DFT results

When ZnO (phase not stated) is measured, the band gap is 3.2 eV (near room temperature). B1 zinc(II) oxide was studied in PBE, where its computed widest band gap in the vicinity of the Fermi level equals 0.697 eV and its computed HOMO-LUMO energy gap ΔEHL equals 0.697 eV.
Within PBE+D3(BJ), K5Sr2As3 (space group I4/mmm) is found to have a computed smallest direct gap of 0.364 eV.
Within PBE+D3(BJ), chlorine replacing oxygen (site 2 of 3) in MgZn5O6 (space group P31m) (1 in 18) is found to have a substitutional energy of 2.29 eV.
Within PBEsol, a (110)-oriented rock-salt chromium mononitride surface (4.3 Å film) (remark: not the ground state) is found to have an electronic DOS in a window of about ±0.2 eV centered on the Fermi energy of 0.799 states/eV per atom, a spin polarization P close to the Fermi level of 51.39 % and a largest on-site spin moment of 2.126 μB.